Simulation summary

Q: What does HSE06 hybrid DFT give for cubic As8Ga6SnZn in F-43m?
A: The computed band gap is 0.72 eV.

Q: What does HSE06 hybrid DFT give for LiCuCdSiSe4 in I-4?
A: The computed band gap is 2.45 eV.

Task: estimate the r2SCANh result for tetragonal Cd4SeTe3 in I-42m.
Answer: computed band gap 1.56 eV

Q: What does HSEsol give for monoclinic Ga2S3?
A: The computed band gap is 2.95 eV.
Experimentally, it has a band gap of 3.2 eV.

Task: estimate the HSE06 hybrid DFT result for orthorhombic Ba4OSe3 in Pmmn.
Answer: computed band gap 2.83 eV

Q: What does r2SCAN meta-GGA give for Si2SeS3 in P21/c?
A: The computed band gap is 3.26 eV.

Task: estimate the HSE06 hybrid DFT result for tetragonal AlCuSiTe4 in I-4.
Answer: computed band gap 1.10 eV

Q: What does HSE06 hybrid DFT give for Al5Gd3O12 garnet?
A: The computed band gap is 6.00 eV.
As measured, it has an optical gap of 5.87 eV (garnet, UV/vis absorption).